First-principles data

[DFT-r2SCAN] Li2Ca2Si2O7 (P6122): average Bader charge of Li = 0.89 e, average Bader charge of Ca = 1.62 e, average Bader charge of Si = 3.30 e, average Bader charge of O = -1.66 e
[DFT-r2SCAN] ZrSiAs (P4/nmm): average Bader charge of Zr = 1.61 e, average Bader charge of Si = -0.58 e, average Bader charge of As = -1.03 e
[DFT-r2SCAN] NiCu5Ge2 (Pbam): average Bader charge of Ni = -0.10 e, average Bader charge of Cu = 0.04 e, average Bader charge of Ge = -0.06 e
[r2SCAN+U] Na2NiRhF8 (Cmmm): average Bader charge of Na = 0.91 e, average Bader charge of Ni = 1.51 e, average Bader charge of Rh = 2.03 e, average Bader charge of F = -0.67 e